DFT results

crystal, symmetry, system, functional, remark, result
Br1 I2 Pb1 Rb1, Pmmm, at 4 GPa, PET-MAD-S 1.6 (machine-learned potential), -, average volume per atom 37.7 Å³/atom
MgSnO3 (magnesium metastannate), C2/m, -, PBE, -, calculated E_g (direct) 1.589 eV
Sr2HfSnO6, I4/m, -, WC, doubtful: it includes the strain energy of another functional's geometry, ΔE_f -2.98 eV/atom
P1 Pb1 S1 Y1, P4/mmm, +2.4% biaxial strain in the (001) plane, AM05, -, density of states within about 0.2 eV of the Fermi energy 0.084 states/eV per atom
CuCo4AlSe8, F-43m, -1% uniaxial strain along [111], PBE, -, calculated E_g (direct) 0.374 eV
MoSe2 (molybdenum(IV) selenide), -, "atomically thin sheet, -2% biaxial strain in its plane", Stillinger-Weber (force field), -, strain energy 11.19 meV atom⁻¹; mean in-plane stress (σ_xx + σ_yy)/2 (negative in compression) -2.954 N/m
Ga4 N3 P1, P-43m, -, PBE0, -, calculated E_g 1.39 eV
Nb1 O6 Ru1 Sr2, I4/m, +1.6% biaxial strain in the (001) plane, PBEsol, -, average volume per atom 12.6 Å³/atom